At the r2SCAN meta-GGA level, the PtPd5GeSi2(010) surface in Amm2 (film 11.2 angstroms in thickness) shows a surface formation energy of 1.51 J/m2.

According to TM, Cs2ZrCl4Br2 in C2/m (remark: doubtful: it includes the strain energy of another functional's geometry) has a formation enthalpy of -2.07 eV/atom.

At the r2SCAN meta-GGA level, the (11-20) surface of Ca4Ag2ZnGa in R-3m (7.7 Å film) shows a computed bandgap of 0.00 eV.

According to DFT-LDA, the CdHg4SeTe4(100) surface in Imm2 (film 9.1 angstroms in thickness) has an E_vac − E_CBM of 4.54 eV.

At the MS0 level, a neutral zirconium antisite on the indium site (Zr_In) in Zr2AgIn in I4/mmm (32-atom host supercell, chemical potentials taken from the elemental phases) (remark: doubtful: it includes the strain energy of another functional's geometry) shows a defect formation energy of 1.48 eV.

According to HSE06 hybrid DFT, CaCr2B6 in Immm has an electronic DOS in a window of about ±0.4 eV centered on the Fermi energy of 0.320 states/eV per atom.

At the optB86b-vdW level, the (110) surface of BaCu4P2 in C2/m (11.4 Å film) shows a computed bandgap of 0.00 eV.

According to SG4, Rb2MgFeH6 in P-3m1 has an electron band mass of 1.52 m_0.

At the WC level, the WCr8(110) surface in I4/mmm (film 6.1 angstroms in thickness) shows a vacuum work function of 4.73 eV.

According to PET-OMat-S (machine-learned potential), Co2PdNi in P-6m2 has a bulk modulus B of 183 GPa.

At the DFT (PBEsol) level, Y2Cr2C3 in C2/m shows an electronic DOS in a window of about ±0.4 eV centered on the Fermi energy of 0.606 states/eV per atom.

According to r2SCAN meta-GGA, a (010) thin film of Ag3O4 (around 9 angstroms thick, outermost oxygen swapped out for nitrogen) has an electronic DOS in a window of about ±0.2 eV centered on the Fermi energy of 0.360 states/eV per atom.

At the DFT (PBEsol) level, the (100) surface of RbMgMnCl6 in C2 (9.8 Å film) shows an E_vac − E_CBM of 5.95 eV.

According to DFT-LDA, the (100) surface of CaTiN2 in Pmmn (3.6 Å film) has a computed bandgap of 1.85 eV.

At the HSE06 hybrid DFT level, a substitutional chlorine impurity at the selenium site (Cl_Se) in Y3Se2 in P-3m1 (1 out of 14) shows a ΔE_sub of 1.22 eV.

At the HISS level, Ca2IrCuN in P4/mmm shows an electronic DOS in a window of about ±0.4 eV centered on the Fermi energy of 0.312 states/eV per atom.

According to DFT (PBEsol), a neutral interstitial hydrogen atom (H_i) in double perovskite LiLa2SbO6 (simulation box of 40 atoms) has a net spin magnetic moment per cell of 1 μB and a largest single-site spin moment (m_max) of 0.169 μB.

At the HSE12 level, Zn substituting for Fe in L12 Fe3Ga in Pm-3m (1 in 24) shows an electronic DOS in a window of about ±0.4 eV centered on the Fermi energy of 0.294 states/eV per atom, a spin polarization ratio near the Fermi energy of -12.38 %, a net spin magnetic moment per cell of 65.06 μB and a largest single-site spin moment (m_max) of 3.141 μB.

At the HSE06+D3(BJ) level, Sn substituting for Se in 2H-WSe2 in P63/mmc (1 in 16) shows a computed widest DOS gap near the Fermi level EF of 0.699 eV and a computed energy gap between occupied and unoccupied states of 0.000 eV. Measurements on undoped WSe2 (P63/mmc) find a band gap of 1.22 eV (indirect).

At the AM05 level, Zn substituting for Al in Hf2Cr3Al in R-3m (1 in 4) shows an electronic DOS in a window of about ±0.4 eV centered on the Fermi energy of 1.123 states/eV per atom.

At the HISS level, the Ca6O5F(010) surface in C2/m (film 15.2 angstroms in thickness) (remark: doubtful: it includes the strain energy of another functional's geometry) shows a surface formation energy of 0.84 J/m2.

At the r2SCAN meta-GGA level, Bi substituting for Ti (site 3 of 4) in Ti5Nb3CN7 in Cm (1 in 10) shows a ΔE_sub of 8.53 eV.

According to HSE06+D3(BJ), a substitutional antimony impurity at the sulfur site (Sb_S) in 2H-TaS2 (1 out of 16) (remark: doubtful: it includes the strain energy of another functional's geometry) has a ΔE_sub of 2.38 eV.

At the evGW0@r²SCAN level, the (110) surface of Zn2SnO4 in Cmmm (4.8 Å film) shows a computed bandgap of 4.89 eV.

At the DFT (PBEsol) level, the MnGaB(100) surface in Cmmm (film 8.4 angstroms in thickness) shows a net magnetization of 0.33 μB per atom.

According to HSE06+D3(BJ), a substitutional chlorine impurity at the sulfur site (Cl_S) (site 4 of 4) in TaW3S8 in Imm2 (1 out of 16) has an electronic DOS in a window of about ±0.4 eV centered on the Fermi energy of 0.128 states/eV per atom.

According to r2SCAN meta-GGA, a substitutional strontium impurity at the barium site (Sr_Ba) (4-fold site) in Ba3YSb3 in C2/c (1 out of 12) has a computed widest DOS gap near the Fermi level EF of 0.588 eV and a computed energy gap between occupied and unoccupied states of 0.588 eV.

At the EV93 level, the W2CoPt(100) surface in I4/mmm (film 7.5 angstroms in thickness) shows an electronic DOS in a window of about ±0.2 eV centered on the Fermi energy of 0.911 states/eV per atom.

According to r2SCAN meta-GGA, TaNb3Mo4 in P2/m has a bulk modulus B of 226 GPa.

At the r²SCAN+rVV10 level, a neutral selenium vacancy (V_Se) (site 1 of 4) in WMoSe4 in R3m (simulation box of 24 atoms) shows a mean radial displacement of the defect's first coordination shell (positive outward) of -0.086 Å and a maximum host-atom displacement of 0.095 Å.

At the DFT (PBEsol) level, Ti3Cr5 in Im-3m (remark: doubtful) shows a net magnetization of 0.27 μB per atom.

According to r2SCAN meta-GGA, BaPd2GeAs in I4/mmm has a formation enthalpy of -0.79 eV/atom.